compound; case; theory; remark; log10 of the gas pressure in bar (25 °C); log10 of the gas pressure in bar (100 °C); log10 of the gas pressure in bar (400 °C)
one additional Cl atom incorporated in an amorphous W2C matrix; mean over cells, most stable site half filled in equilibrium with ideal Cl2 gas; r2SCAN meta-GGA; "not checked against measurements; a most stable site has a host atom moved to another place, and a lower one may have been missed; a site's energy may be too low, if the glass itself settled; a learned potential made the glass"; 62.8; 52.2; 33.1